Simulation summary

At the r²SCAN level, NbWB<sub>2</sub> (Pmc2<sub>1</sub>) shows an average Bader volume of Nb of 11.8 Å^3, an average Bader volume of W of 14.1 Å^3 and an average Bader volume of B of 8.8 Å^3.
At the r²SCAN level, Ti<sub>5</sub>Si<sub>2</sub>Bi<sub>2</sub> (Cmce) shows an average Bader volume of Ti of 11.7 Å^3, an average Bader volume of Si of 21.4 Å^3 and an average Bader volume of Bi of 31.6 Å^3.
According to r²SCAN, Sc<sub>6</sub>SnP<sub>2</sub>Se<sub>3</sub> (C2/m) has an average Bader volume of Sc of 11.4 Å^3, an average Bader volume of Sn of 34.0 Å^3, an average Bader volume of P of 28.5 Å^3 and an average Bader volume of Se of 30.0 Å^3.
At the r²SCAN level, Y<sub>6</sub>Co<sub>2</sub>Cu (Immm) shows an average Bader volume of Y of 21.6 Å^3, an average Bader volume of Co of 27.3 Å^3 and an average Bader volume of Cu of 34.6 Å^3.